Calculated properties

Q: What does r²SCAN give for CaIn₂SnO₆ in #146 (at 9 GPa)?
A: The lowest optical phonon at the zone centre (negative if imaginary) is 142.1 cm⁻¹.

Task: estimate the r²SCAN result for ScNaSe₂ in #160 (on the lattice of ScAgSe2).
Answer: theoretical smallest direct gap 2.477 eV

Task: estimate the PET-MAD-S 1.6 (machine-learned potential) result for W₅Mo₃ in #115.
Answer: shear modulus (Hill average) 91.14 GPa, Young's modulus (Hill average) 241.2 GPa, elastic constant C11 410.4 GPa, elastic constant C12 132.6 GPa, elastic constant C13 138.0 GPa and elastic constant C33 410.9 GPa

Q: What does HSE give for Rb₂K₃LiO₂Te in #25 (remark: doubtful: it includes the strain energy of another functional's geometry)?
A: The formation energy is -1.17 eV/atom.

Task: estimate the r²SCAN result for InAl2N3 in Imm2 (+3.6% biaxial strain in the (001) plane).
Answer: longest distance from Al to its first shell of neighbours 1.937 Å and strain normal to the (001) plane -4.353 %

Q: What does SevenNet-0 (machine-learned potential) give for PdCuAl₂ in #225?
A: The volume is 14.0 Å³/atom.

Q: What does GGA-PBEsol give for Pt₂RhZn in #25?
A: The Poisson's ratio (Hill average) is 0.356, the longitudinal speed of sound in a polycrystal is 4.576 km/s, the transverse speed of sound in a polycrystal is 2.166 km/s and the elastic Debye temperature is 299.2 K.

Task: estimate the PET-MAD-S 1.6 (machine-learned potential) result for V2Cu3Ir3 in P-6m2.
Answer: lowest optical phonon at the zone centre (negative if imaginary) 79.61 cm⁻¹

Q: What does GGA-PBEsol give for In₄P₂AsSb in #115?
A: The shear modulus (Hill average) is 25.88 GPa, the Young's modulus (Hill average) is 67.34 GPa, the elastic constant C11 is 95.49 GPa, the elastic constant C12 is 29.60 GPa, the elastic constant C13 is 44.47 GPa and the elastic constant C33 is 79.42 GPa.

Task: estimate the PET-OMat-S (machine-learned potential) result for ZrNi₅As in #123.
Answer: formation energy -0.35 eV/atom

Q: What does r²SCAN give for Ca₃MgF₈ in #71?
A: The static dielectric constant is 6.4.

Task: estimate the GGA-PBEsol result for WZnAl₂ in #139.
Answer: density of states within about 0.2 eV of the Fermi level 0.084 states/eV per atom, shear modulus (Hill average) 115.6 GPa, Young's modulus (Hill average) 280.5 GPa, elastic constant C11 276.1 GPa, elastic constant C12 145.2 GPa and elastic constant C13 69.39 GPa

Q: What does HSE give for PtCu₂Al in #119 (on the lattice of PtNi2Al)?
A: The lowest optical phonon at the zone centre (negative if imaginary) is 117.8 cm⁻¹.

Q: What does GGA-PBEsol give for CuSc₃As₂Te₂ in #115?
A: The theoretical band gap is 0.36 eV.

Task: estimate the PET-OMat-S (machine-learned potential) result for MgSbSe₂Br in #12.
Answer: shear modulus (Hill average) 13.80 GPa, Young's modulus (Hill average) 33.95 GPa, Poisson's ratio (Hill average) 0.230, longitudinal speed of sound in a polycrystal 2.910 km/s, transverse speed of sound in a polycrystal 1.722 km/s and elastic Debye temperature 188.4 K

Q: What does r²SCAN give for 15R-ZnS (+0.8% biaxial strain in the (0001) plane)?
A: The lattice constant a is 3.837 Å, the lattice constant c is 46.58 Å, the density is 4.085 g/cm³, the mean distance to the nearest neighbour is 2.340 Å, the shortest distance from S to its first shell of neighbours is 2.336 Å and the longest distance from S to its first shell of neighbours is 2.345 Å.
In the lab, unstrained ZnS (15R, R3m) shows a = 3.82, c = 46.8 Å (hexagonal axes). In the lab, unstrained ZnS (wurtzite, P63mc) shows a density of 4.09 g/cm³ (natural mineral).

Q: What does r²SCAN give for Zn4As2IBr in I-4?
A: The static dielectric constant is 15.8.

Q: What does PET-MAD-S 1.6 (machine-learned potential) give for Ag₃Cu in #139?
A: The shear modulus (Hill average) is 42.12 GPa, the Young's modulus (Hill average) is 110.5 GPa, the elastic constant C11 is 124.5 GPa, the elastic constant C12 is 88.41 GPa, the elastic constant C13 is 80.19 GPa and the elastic constant C33 is 133.6 GPa.

Q: What does optB88-vdW give for La₆MoO₁₂ in #148 (remark: doubtful)?
A: The electron effective mass is 4.73 m_e.

Q: What does HSE give for MgSc2Ni in P4/mmm?
A: The elastic Debye temperature is 391.5 K.

Q: What does DSH give for Li₂AlIrO₄ in #10 (-1% biaxial strain in the (100) plane)?
A: The theoretical smallest direct gap is 5.248 eV.

Q: What does r²SCAN give for In3Ga2P3Sb2 in R3m (+1% uniaxial strain along [1-100])?
A: The lattice constant a is 4.254 Å, the lattice constant c is 52.34 Å, the density is 5.015 g/cm³, the mean distance to the nearest neighbour is 2.532 Å, the shortest distance from P to its first shell of neighbours is 2.368 Å and the longest distance from P to its first shell of neighbours is 2.585 Å.

Q: What does r²SCAN give for Y₃ScIr₄ in #123?
A: The density of states within about 0.2 eV of the Fermi level is 0.297 states/eV per atom.

Task: estimate the GGA-PBEsol result for CoPtNi₂N in #123 (remark: not the ground state).
Answer: lattice constant a 3.789 Å, lattice constant c 3.673 Å, density 12.14 g/cm³ and mean distance to the nearest neighbour 2.020 Å

Q: What does HSE give for Pb₂NiN₂ in #69?
A: The formation energy is 0.66 eV/atom.

Task: estimate the PET-OMat-S (machine-learned potential) result for TaCuSe₂ in #186.
Answer: volume 19.0 Å³/atom

Q: What does GGA-PBEsol give for In₇N₃Sb₄ in #146?
A: The density of states within about 0.4 eV of the Fermi level is 0.221 states/eV per atom.

Task: estimate the GGA-PBEsol result for LaAuMgSb2 in P3m1.
Answer: elastic constant C33 64.32 GPa, elastic constant C44 8.20 GPa, Poisson's ratio (Hill average) 0.346, longitudinal speed of sound in a polycrystal 3.349 km/s, transverse speed of sound in a polycrystal 1.627 km/s and elastic Debye temperature 176.8 K

Task: estimate the LDA+U result for CuO in #131.
Answer: density of states within about 0.2 eV of the Fermi level 0.486 states/eV per atom and mean Fermi velocity 3.478 10⁵ m/s

Task: estimate the HSE result for V₄PtZn in #123.
Answer: formation energy -0.22 eV/atom

Q: What does PET-OMat-S (machine-learned potential) give for InGaAlN₃ in #156?
A: The volume is 12.8 Å³/atom.

Q: What does AM05 give for SrVF₆ in #166?
A: The largest spin moment on one atom is 0.938 μB.